DFT results

r²SCAN run on AlAsO4 in Cmmm finished: hole effective mass (harmonic mean over directions) = 1.269 m_0, energy relative to the I-4 phase = -25.14 meV per atom
LDA run on tetragonal Na2Rb2SeTe in P4mm (remark: doubtful) finished: hole effective mass (harmonic mean over directions) = 1.044 m_0
GGA-PBEsol run on triclinic Al2MnS2Se2 in P1 (remark: doubtful: two programs disagree under PBEsol) finished: hole effective mass (harmonic mean over directions) = 1.090 m_0
GGA-PBEsol run on triclinic Ag2CaSiS3Se in P1 (remark: doubtful: the gap is so narrow that the bands may be inverted) finished: hole effective mass (harmonic mean over directions) = 0.335 m_0